Computed values

scalar-relativistic r2SCAN run on isolated neutral He–Ag atom pair, lowest electronic state found, classical scattering, repulsive part of the potential, He projectile on a stationary Ag target, lab-frame energy (remark: not checked against measurements) finished: Sn at 104 eV = 11.2 eV Å², Sn at 311 eV = 17.3 eV Å², Sn at 1037 eV = 24.4 eV Å², Sn at 3111 eV = 26.6 eV Å²
scalar-relativistic r2SCAN run on isolated neutral B–Te atom pair, lowest electronic state found, classical scattering, repulsive part of the potential, Te projectile on a stationary B target, lab-frame energy (remark: not checked against measurements) finished: Sn at 1280 eV = 516 eV Å², Sn at 3841 eV = 851 eV Å², Sn at 12804 eV = 1310 eV Å², Sn at 38412 eV = 1650 eV Å²
scalar-relativistic r2SCAN run on isolated neutral Rb–In atom pair, lowest electronic state found, classical scattering, repulsive part of the potential, In projectile on a stationary Rb target, lab-frame energy (remark: not checked against measurements) finished: Sn at 234 eV = 595 eV Å², Sn at 703 eV = 1100 eV Å², Sn at 2343 eV = 2050 eV Å², Sn at 7030 eV = 3220 eV Å²
scalar-relativistic r2SCAN run on isolated neutral Zn–Tc atom pair, lowest electronic state found, classical scattering, repulsive part of the potential, Zn projectile on a stationary Tc target, lab-frame energy (remark: not checked against measurements) finished: Sn at 167 eV = 330 eV Å², Sn at 500 eV = 615 eV Å², Sn at 1668 eV = 1130 eV Å², Sn at 5003 eV = 1850 eV Å²
scalar-relativistic r2SCAN run on isolated neutral Cr–Re atom pair, lowest electronic state found, classical scattering, repulsive part of the potential, Re projectile on a stationary Cr target, lab-frame energy (remark: not checked against measurements) finished: Sn at 458 eV = 600 eV Å², Sn at 1374 eV = 1210 eV Å², Sn at 4581 eV = 2370 eV Å², Sn at 13744 eV = 3920 eV Å²
scalar-relativistic r2SCAN run on an isolated pair of neutral Mn and Zr atoms, lowest electronic state found, classical scattering by the repulsive part of the potential, Zr striking Mn at rest, by laboratory energy (remark: not checked against measurements) finished: Sn at 266 eV = 441 eV Å², Sn at 798 eV = 871 eV Å², Sn at 2660 eV = 1670 eV Å², Sn at 7981 eV = 2570 eV Å²
scalar-relativistic r2SCAN run on an isolated pair of neutral Al and Hg atoms, lowest electronic state found, classical scattering by the repulsive part of the potential, Hg striking Al at rest, by laboratory energy (remark: not checked against measurements) finished: Sn at 843 eV = 721 eV Å², Sn at 2530 eV = 1330 eV Å², Sn at 8434 eV = 2290 eV Å², Sn at 25303 eV = 3450 eV Å²
scalar-relativistic r2SCAN run on isolated neutral In–Hg atom pair, lowest electronic state found, classical scattering, repulsive part of the potential, Hg projectile on a stationary In target, lab-frame energy (remark: not checked against measurements) finished: Sn at 275 eV = 745 eV Å², Sn at 824 eV = 1470 eV Å², Sn at 2747 eV = 2810 eV Å², Sn at 8241 eV = 4730 eV Å²
scalar-relativistic r2SCAN run on an isolated pair of neutral Rb and Pt atoms, lowest electronic state found, classical scattering by the repulsive part of the potential, Pt striking Rb at rest, by laboratory energy (remark: not checked against measurements) finished: Sn at 328 eV = 694 eV Å², Sn at 985 eV = 1380 eV Å², Sn at 3283 eV = 2660 eV Å², Sn at 9848 eV = 4380 eV Å²
scalar-relativistic r2SCAN run on isolated neutral Mg–Te atom pair, lowest electronic state found, classical scattering, repulsive part of the potential, Mg projectile on a stationary Te target, lab-frame energy (remark: not checked against measurements) finished: Sn at 119 eV = 122 eV Å², Sn at 357 eV = 220 eV Å², Sn at 1190 eV = 371 eV Å²
scalar-relativistic r2SCAN run on an isolated pair of neutral Li and Ar atoms, lowest electronic state found, classical scattering by the repulsive part of the potential, Li striking Ar at rest, by laboratory energy (remark: not checked against measurements) finished: Sn at 117 eV = 49.9 eV Å², Sn at 352 eV = 65.5 eV Å², Sn at 1174 eV = 81.0 eV Å², Sn at 3521 eV = 77.3 eV Å²
scalar-relativistic r2SCAN run on isolated neutral Xe–Cs atom pair, lowest electronic state found, classical scattering, repulsive part of the potential, Cs projectile on a stationary Xe target, lab-frame energy (remark: not checked against measurements) finished: Sn at 201 eV = 719 eV Å², Sn at 604 eV = 1270 eV Å², Sn at 2012 eV = 2240 eV Å², Sn at 6037 eV = 3500 eV Å²
scalar-relativistic r2SCAN run on isolated neutral La–Ta atom pair, lowest electronic state found, classical scattering, repulsive part of the potential, La projectile on a stationary Ta target, lab-frame energy (remark: not checked against measurements) finished: Sn at 177 eV = 482 eV Å², Sn at 530 eV = 959 eV Å², Sn at 1768 eV = 1860 eV Å², Sn at 5303 eV = 3160 eV Å²
scalar-relativistic r2SCAN run on isolated neutral Mn–Ta atom pair, lowest electronic state found, classical scattering, repulsive part of the potential, Ta projectile on a stationary Mn target, lab-frame energy (remark: not checked against measurements) finished: Sn at 429 eV = 579 eV Å², Sn at 1288 eV = 1170 eV Å², Sn at 4294 eV = 2310 eV Å², Sn at 12881 eV = 3830 eV Å²
scalar-relativistic r2SCAN run on an isolated pair of neutral Na atoms, lowest electronic state found, classical scattering by the repulsive part of the potential, Na striking Na at rest, by laboratory energy (remark: not checked against measurements) finished: Sn at 200 eV = 230 eV Å², Sn at 600 eV = 350 eV Å², Sn at 2000 eV = 467 eV Å², Sn at 6000 eV = 558 eV Å²
scalar-relativistic r2SCAN run on isolated neutral Zr–Cd atom pair, lowest electronic state found, classical scattering, repulsive part of the potential, Cd projectile on a stationary Zr target, lab-frame energy (remark: not checked against measurements) finished: Sn at 223 eV = 558 eV Å², Sn at 670 eV = 1050 eV Å², Sn at 2232 eV = 2000 eV Å², Sn at 6697 eV = 3210 eV Å²
scalar-relativistic r2SCAN run on isolated neutral Y–Pd atom pair, lowest electronic state found, classical scattering, repulsive part of the potential, Y projectile on a stationary Pd target, lab-frame energy (remark: not checked against measurements) finished: Sn at 184 eV = 417 eV Å², Sn at 551 eV = 827 eV Å², Sn at 1835 eV = 1600 eV Å², Sn at 5506 eV = 2530 eV Å²
scalar-relativistic r2SCAN run on isolated neutral Y–Ru atom pair, lowest electronic state found, classical scattering, repulsive part of the potential, Y projectile on a stationary Ru target, lab-frame energy (remark: not checked against measurements) finished: Sn at 188 eV = 414 eV Å², Sn at 564 eV = 837 eV Å², Sn at 1880 eV = 1610 eV Å², Sn at 5639 eV = 2530 eV Å²
scalar-relativistic r2SCAN run on isolated neutral N–Pb atom pair, lowest electronic state found, classical scattering, repulsive part of the potential, N projectile on a stationary Pb target, lab-frame energy (remark: not checked against measurements) finished: Sn at 107 eV = 40.4 eV Å², Sn at 320 eV = 72.3 eV Å², Sn at 1068 eV = 122 eV Å², Sn at 3203 eV = 172 eV Å²
scalar-relativistic r2SCAN run on isolated neutral W–Pt atom pair, lowest electronic state found, classical scattering, repulsive part of the potential, Pt projectile on a stationary W target, lab-frame energy (remark: not checked against measurements) finished: Sn at 206 eV = 540 eV Å², Sn at 618 eV = 1110 eV Å², Sn at 2061 eV = 2260 eV Å², Sn at 6183 eV = 4010 eV Å²
scalar-relativistic r2SCAN run on isolated neutral S–In atom pair, lowest electronic state found, classical scattering, repulsive part of the potential, S projectile on a stationary In target, lab-frame energy (remark: not checked against measurements; the basis may hold a barely bound electron too tightly) finished: Sn at 3838 eV = 815 eV Å²
scalar-relativistic r2SCAN run on an isolated pair of neutral O and F atoms, lowest electronic state found, classical scattering by the repulsive part of the potential, O striking F at rest, by laboratory energy (remark: not checked against measurements; the basis may hold a barely bound electron too tightly) finished: Sn at 184 eV = 121 eV Å², Sn at 553 eV = 205 eV Å², Sn at 1842 eV = 296 eV Å², Sn at 5526 eV = 312 eV Å²
scalar-relativistic r2SCAN run on isolated neutral Ge–Hf atom pair, lowest electronic state found, classical scattering, repulsive part of the potential, Hf projectile on a stationary Ge target, lab-frame energy (remark: not checked against measurements) finished: Sn at 346 eV = 646 eV Å², Sn at 1037 eV = 1240 eV Å², Sn at 3458 eV = 2340 eV Å², Sn at 10373 eV = 3950 eV Å²
scalar-relativistic r2SCAN run on isolated neutral B–Au atom pair, lowest electronic state found, classical scattering, repulsive part of the potential, Au projectile on a stationary B target, lab-frame energy (remark: not checked against measurements) finished: Sn at 1922 eV = 492 eV Å², Sn at 5766 eV = 889 eV Å², Sn at 19221 eV = 1430 eV Å², Sn at 57662 eV = 1960 eV Å²